Calculated properties

Calculations on the gas-phase dissociation MoO2(acac)2⁺ → MoO(acac)2 + O⁺ (acac: acetylacetonato) with ωB97M-V//ωB97X-D3(BJ) (remark: not checked against measurements; far from the other functionals) yield a D(0 K) of 10.67 eV.

Calculations on the gas-phase dissociation Ru(allyl)I(CO)2⁺ → RuI(CO)2⁺ + allyl with ωB97M-V//ωB97X-D3(BJ) (remark: not checked against measurements) yield a D(0 K) of 2.95 eV.